Calculations on BaO in the rock-salt structure with Ca occupying 4 of the 16 Ba sites in the cell (one SQS realization, zero-stress geometry, s.g. P1, a ≤ b ≤ c in pseudocubic notation) with r2SCAN+rVV10 (remark: not checked against measurements; the cell is polar, so this may be a frozen ferroelectric's response; includes local shifts around the defects) yield an ionic polarisation (point-charge model, formal valences) of 9.0 μC/cm². With r2SCAN+rVV10, we obtain for the etch step *Zr + *OH + HCl(g) + H2O(g) → *Zr-Cl + H2O(g) + H2O(g) (HCl turning OH into H2O, with H2O as the proton's relay) on hydroxylated monoclinic ZrO₂(1̄11) with 2.3 terminal OH, 2.3 bridging OH and 2.3 H₂O per nm² (A_cell = 1.33 nm²) a ΔE_ZPE (coadsorption of both molecules, before reaction) of 0.16 eV and a ZPE contribution to the overall reaction energy (reactants and products both separated) of 0.03 eV. With r2SCAN on HSE06 geometries, we obtain for Ca on Al's site next to Zn on Al's site in wurtzite AlN in P63mc (charge 0, spin 1, about C1 symmetry, nucleus: Al with 4 N at 1.86 to 1.88 Å, 5.32 Å from the atom with the most spin) (remark: the isotropic part lacks core polarization) an isotropic ²⁷Al HFCC of -11.8 MHz and a ²⁷Al anisotropic hyperfine constant b (A∥ = a + 2b) of 0.25 MHz. With rev-vdW-DF2, we obtain for HI(ads) on Ru(0001) at a preadsorbed 1,5-COD coverage of 1.3 nm⁻² (1.59 nm² cell, cod: 1,5-cyclooctadiene) (remark: this method missed its lab check on clean surfaces; an adsorbed state may be short-lived; the clean surface's cell may differ in width) an E_ads − E_ads(clean surface), positive if weaker of 0.03 eV. With transition-state theory on ωB97M-V//r2SCAN+rVV10, we obtain for the reaction O-Co(C5H5)* + MeOH → O-Co(OMe)* + CpH (co-reactant's ligand exchange; following O-H* + CoCp2 → O-Co(C5H5)* + CpH; the grafted Co is bonded to one O and one OH of the surface) on OH-terminated α-cristobalite SiO₂(101), 4.9 single SiOH/nm² (in-plane supercell area 1.63 nm²) (remark: r2SCAN+rVV10 missed its lab check on barriers; a spin crossing wasn't calculated; the products lie above the transition state; the reference surface isn't in its lowest form; the reference surface relaxed to a lower form) a log10 of the rate in s⁻¹ per unoccupied site for gas-phase reactant at 1 Torr crossing the barrier at 100 °C of -1.9, a log10 of the rate in s⁻¹ per unoccupied site for gas-phase reactant at 1 Torr crossing the barrier at 200 °C of -1.4, a log10 of the rate in s⁻¹ per unoccupied site for gas-phase reactant at 1 Torr crossing the barrier at 300 °C of -1.0 and a log10 of the rate in s⁻¹ per unoccupied site for gas-phase reactant at 1 Torr crossing the barrier at 400 °C of -0.7. Calculations on a Ga–Zr defect pair (Ga(Al)–Zr(Al)) in sapphire (Al₂O₃) (charge 0, spin 1/2, about C1 symmetry, nucleus: Al with 6 O at 1.82 to 1.98 Å, 3.64 Å from the atom with the most spin) with r2SCAN on HSE06 geometries (remark: this charge is never the stable one; the isotropic part lacks core polarization) yield an isotropic ²⁷Al HFCC of 17.2 MHz and a ²⁷Al anisotropic hyperfine constant b (A∥ = a + 2b) of 0.92 MHz. Calculations on an In–In defect pair (In(Ge)–In(Ge)) in Ge (overall spin moment 0 μB when the defect charge is 0, 1 μB when it is -1) with HISS (remark: the pair isn't bound at some charges; such barriers missed their lab check, and real ones can be far lower) yield a ΔE_b for e⁻ capture (Marcus), initial charge state 0 of 0.33 eV and a Marcus barrier for valence-band hole capture by the -1 charge state of 0.05 eV. Calculations on the vapor-phase silylation Pt(acac)2 + SiHCl₃ → Pt(SiCl₃)(acac) + Hacac (Hacac: acetylacetone (enol), acac: acetylacetonate) with transition-state theory with Eckart tunneling on PBE0-D3(BJ)//ωB97X-D3(BJ) (remark: not checked against measurements) yield a common logarithm of the high-pressure limiting rate coefficient in cm³ molecule⁻¹ s⁻¹ at 100 °C of -28.6, a common logarithm of the high-pressure limiting rate coefficient in cm³ molecule⁻¹ s⁻¹ at 200 °C of -25.7, a common logarithm of the high-pressure limiting rate coefficient in cm³ molecule⁻¹ s⁻¹ at 300 °C of -23.8 and a common logarithm of the high-pressure limiting rate coefficient in cm³ molecule⁻¹ s⁻¹ at 400 °C of -22.4. Calculations on a freestanding Hf₀.₅Zr₀.₅O₂ membrane with (112) faces and 8 cation layers, derived from the tetragonal P42/nmc polymorph (indices based on a 3.6 × 3.6 × 5.2 Å unit cell, layered Hf/Zr ordering, 2 adsorbed H₂O per face, 37 Å² surface cell) with r2SCAN on r2SCAN+rVV10 geometries (remark: not checked against measurements; it may have no barrier to the lower form; sensitive to the arrangement of H; only metastable) yield an abs. face-to-face vacuum-level offset of 0.46 eV. With r2SCAN+rVV10, we obtain for the band of the Hf-Cl stretch of Cl bonded to Hf (mixed with the motion of the slab's own bonds; the lower in wavenumber of 2 such; 2 modes per cell) at the reacting site after the step HfCl4 → HfCl3* + Cl* on p(2×2) buckled-dimer reconstruction of clean Si(100) (1.2 nm² per periodic cell) (remark: not checked against measurements; the product may have lower forms; less sure, as it couples to atoms that were held) an out-of-plane IR intensity per cell of 3.1 km/mol. With r2SCAN ΔSCF on r2SCAN+rVV10 geometries, we obtain for a surface Al atom (bonded to 9 Al, and to Ta of the adsorbate; level with the adsorbate-free surface's top heavy atom) beside intact adsorbed TaCl5 on clean (111) surface of aluminum (areal coverage of 0.91 per square nanometer) (remark: its lab check passed, but had no case like this) an Al 2p3/2 binding energy (referenced to the Fermi level, calibrated to one measured line) of 72.43 eV, an Al 2p3/2 relative binding energy (substrate line set to zero) of -0.22 eV, an initial-state term of ΔE_B(Al 2p3/2) relative to the substrate line of -0.26 eV and a final-state contribution to the Al 2p3/2 core-level shift relative to the substrate peak of 0.04 eV. Calculations on a Zn atom (bonded to 4 O; 2.52 Å from the defect) at an O vacancy holding two H (charge +2; as one H on metal and a hydroxyl; the missing O was bonded to 1 In, 1 Ga and 2 Zn; nearest metals Zn at 2.0 Å, Zn at 2.0 Å, In at 2.2 Å, Ga at 2.4 Å and Zn at 3.4 Å) in amorphous In-Ga-Zn oxide (In:Ga:Zn = 1:1:2) with r2SCAN meta-GGA (remark: such values missed their lab check; a learned potential made the glass) yield a C_Q (e²qQ/h) of ⁶⁷Zn of 17.4 MHz and a quadrupole asymmetry parameter η of 0.80. Calculations on a Zn–vacancy defect pair (Zn(Cu)–V(O)) in cuprite (Cu₂O) (lowest-energy structure taken separately for each charge) with r2SCAN meta-GGA (remark: not checked against measurements) yield an elastic dipole P at charge +1, Fermi level at the valence band maximum, with P_ij = P δ_ij (positive for expansion of the host) of -13.9 eV. Calculations on the aqueous cleavage of the Zn-Te bond of Zn(OH)(H2O)2-TeH (a cluster model of ZnTe) by HF (3 further explicit waters, etchant at 1 mol/L, a path on which the metal first binds the new group) with LC-ωPBE-D3(BJ)/SMD//B3LYP-D4 (remark: this method missed its lab check; a structure keeps a stray imaginary mode; includes the metal's uptake of water; the metal may hold too few waters) yield a ΔG(isolated reactants → transition state 2) for cleavage of the Zn–Te bond at 25 °C of 17.1 kJ mol⁻¹. Calculations on a Ca–Zr defect pair (Ca(Hf)–Zr(Hf)) in m-HfO₂ (charge -1, spin 1/2, about C1 symmetry, nucleus: Ca with 7 O at 2.20 to 2.39 Å, part of the defect, 2.36 Å from the atom with the most spin) with HSE06 hybrid DFT (remark: this charge is never the stable one; the isotropic part lacks core polarization) yield a ⁴³Ca principal hyperfine constant A_1 (smallest in magnitude) of -6.88 MHz, an intermediate-magnitude principal value of the ⁴³Ca hyperfine tensor of -6.89 MHz and a ⁴³Ca principal hyperfine constant A_3 (largest in magnitude) of -14.2 MHz. Calculations on a B–Ga defect pair (B(Mg)–Ga(Mg)) in MgO (charge +1, spin 1/2, about Cs symmetry, nucleus: B with 3 O at 1.53 Å and 3 Mg at 2.53 Å, part of the defect and with the most spin) with PBEsol on HSE06 geometries (remark: this charge is never the stable one) yield an isotropic hyperfine parameter a for ¹¹B of 540 MHz, an axial part b of the boron-11 hyperfine tensor (where A∥ = a + 2b) of 29.7 MHz, a boron-11 quadrupole coupling constant (QCC) of -0.65 MHz and a net spin within the atom's Voronoi cell of 0.532 electrons. With r2SCAN meta-GGA, we obtain for an Co atom inserted into amorphous Ge₂As₃Se₅ (energetically preferred site of each cell, arithmetic mean over cells) (remark: not checked against measurements; a learned potential made the glass; the guest binds to a flaw of the glass in some cells) a (2+/+) level relative to the valence band maximum of 0.00 eV, a (+/0) level relative to the valence band maximum of 0.66 eV and a (0/-) level relative to the valence band maximum of 0.79 eV. With RPBE on rescaled rev-vdW-DF2 geometries, we obtain for out-diffusion of nitrogen at the C54-TiSi₂(111) surface with Si termination (axes a < b < c, 1.5 N atoms/nm², from its most stable site 2.15 to 4.3 Å deep to that up to 2.15 Å deep) (remark: not checked against measurements; the clean surface is partly reconstructed; not the effective barrier, as the route passes a lower minimum that would trap the atom) a saddle-point energy relative to the initial site, ZPE not included of 0.46 eV. With r2SCAN meta-GGA, we obtain for an Zn atom inserted into amorphous WO₃ (charge +2 e, most stable site in each amorphous cell, cell-averaged) (remark: this method missed its lab check; a learned potential made the glass) a separation of the zinc atom from its closest neighbor of 1.92 angstrom. With RPBE//rev-vdW-DF2, we obtain for H₂* → 2 H* on Si-terminated TaSi₂(101̄2) at 11.8 Si nm⁻² precoverage (slab cell with a surface area of 1.53 nm²) (remark: not checked against measurements) a reaction energy at infinite separation of the adsorbed species of -1.05 eV. With HSE06 hybrid DFT, we obtain for an adsorbed F atom on suspended monolayer MoS₂ (2H phase) under 2% biaxial compression (remark: not checked against measurements) a binding energy of the free neutral atom to the sheet (positive if bound) of 1.00 eV. With LAK ΔSCF on r2SCAN geometries, we obtain for a Ga atom (with a share of the trapped electrons; neighbours O at 1.84, 1.97 and 2.02 Å; nearest metal Zn at 2.58 Å; 1.48 Å from the defect) at an O vacancy with one H 2.3 Å away (charge -1; as H on metal; the missing O was bonded to 1 In and 2 Ga; the metals nearest to the vacant site are Ga at 1.5 Å, Zn at 1.6 Å, Zn at 2.3 Å, Ga at 2.5 Å and Ga at 3.0 Å) in amorphous InGaZnO4 (remark: not checked against measurements; a learned potential made the glass; metals trap two of the electrons, and in HSE06 such forms are almost never as stable as charge +1; without the cell's charged background, about 0.2 eV higher per unit of positive charge) a Ga 2p chemical shift in binding energy, referenced to the average of all Ga sites in the defect-free film of -0.53 eV. Calculations on the reaction Ge-Ge + H2O → Ge-OH + H-Ge of one molecule with one Ge-Ge bond in GeSe with an amorphous structure (d(Ge–Ge) = 2.59 Å, bond selected for a low-lying TS and product, attacked Ge bonded to 2 Se + 1 Ge, leaving Ge bonded to 3 Se + 1 Ge, angles 107°, 116°, 122° to the bond) with transition-state theory on r2SCAN+rVV10 (remark: not checked against measurements; a learned potential made the glass; the highest of 2 saddles; no tunnelling or back reaction) yield a log10(A/s⁻¹) at 25 °C (ZPE term included in A) of 12.2, a common logarithm of the rate constant in s⁻¹ at T = 400 °C, given a molecule neighboring the bond of 8.3, a log10 of the reaction rate per bond in s⁻¹ at 400 °C, in equilibrium with the gas at 1 bar of 2.1, a log10(A/s⁻¹) at 400 °C (ZPE term included in A) of 11.9, a common logarithm of the rate constant in s⁻¹ at T = 900 °C, given a molecule neighboring the bond of 9.8 and a log10 of the reaction rate per bond in s⁻¹ at 900 °C, in equilibrium with the gas at 1 bar of 3.7. With PBEsol on r2SCAN geometries, we obtain for an Ti atom inserted into amorphous Al₂O₃ (energetically preferred site of each cell, arithmetic mean over cells) (remark: not checked against measurements; a learned potential made the glass) a (4+/3+) level relative to the valence band maximum of 1.31 eV and a (3+/2+) level relative to the valence band maximum of 2.69 eV.